According to r²SCAN+SOC, a neutral Si vacancy (site 1 of 3) in Zr2RhPt3Si4 (P-4m2) (40-atom cell) has a D(E) averaged from about 0.4 eV below to about 0.4 eV above EF of 0.326 states/eV per atom. According to DFT-HSE06, a Mo atom occupying an Al lattice site (MoAl) (site 3 of 3) in WAl5 (P6_322) (1 out of 30) (remark: doubtful: it includes the strain energy of another functional's geometry) has a substitutional energy of 0.83 eV. According to r²SCAN+SOC, the (001) surface plane of CaLaSe2 (I4_1/amd) (thickness t = 17.8 Å) (remark: doubtful: it includes the strain energy of another functional's geometry) has a γ_surf of 0.50 J/m2. At the DFT-PBEsol level, the (001) surface plane of MnGa12 (Im-3) (thickness t = 11.2 Å) shows a γ_surf of 0.80 J/m2. According to DFT-PBEsol, Y8CoAu2 (C2/m) has a computed energy band gap of 0.00 eV. At the DFT-r2SCAN level, a (110) surface slab of NiFe (slab thickness ca. 9 Å, Miller indices {100} in the underlying cubic lattice, Ru substitution at the outermost Fe positions) shows a D(E) averaged from about 0.2 eV below to about 0.2 eV above EF of 0.667 states/eV per atom, a spin polarization near the Fermi level of -54.57 % and a largest on-site spin moment of 2.973 μB. At the DFT-PBEsol level, RuSbP (Pmn2_1) shows a computed gap between the highest occupied and lowest unoccupied levels of 0.090 eV. At the DFT-HSE06 level, a neutral P interstitial in In5GaP5As (Pmm2) (24-atom cell, from the pure elements) (remark: doubtful: it includes the strain energy of another functional's geometry) shows a formation energy of 3.16 eV.